- bond-breaking step HCOOH* → HCOO* + H* on oxygen-precovered molybdenum (110), 10.7 O nm⁻², 1.12 nm² surface supercell: rev-vdW-DF2 (remark: this method missed its lab check on clean surfaces' barriers; the layer has a lower arrangement that the search missed; counts from the reactant's rearranged layer; the top may be too high, as its layer is in a higher form than the reactant's; any barrier to entering the layer is left out) energy of the transition state relative to the gas-phase reactant -0.13 eV
- decomposition of surface-bound CH3CH(CH3)CH2CH(CH3)CH3 to surface-bound CH3CH(CH3)CH2C(CH3)CH3 and hydrogen adatom on Ru(10-15): RPBE//rev-vdW-DF2 energy of the transition state relative to the gas-phase reactant 1.15 eV